Computed values

* NpPS [Cm, monoclinic]: r2SCAN average net Bader charge per Np atom 1.78 e, average net Bader charge per P atom -0.57 e, average net Bader charge per S atom -1.21 e
* La4PtAg2In [R-3m]: r2SCAN ħω_p (intraband, unscreened) 3.45 eV, minimum principal-axis bare plasma energy ħω_p,min 3.13 eV, lowest plasmon energy ħω_pl 11.21 eV, localised surface plasmon Q factor (−ε1/ε2) for 633 nm light 0.07, percentage of solar radiation absorbed by an opaque slab 42 %, luminous transmittance of a 10 nm thick film 27 %
* Sr2RhPdSn4 [Amm2, orthorhombic]: r2SCAN real permittivity ε′ at 633 nm 1.1, imaginary part of the dielectric constant at a wavelength of 633 nm 12
* LaMg9Pd3 [C2/m, monoclinic]: r2SCAN Fermi-level DOS projected onto La 5d orbitals (per eV per La atom) 1.84, Fermi-level DOS projected onto La 4f orbitals (per eV per La atom) 0.092, Fermi-level DOS projected onto Pd 4d orbitals (per eV per Pd atom) 0.14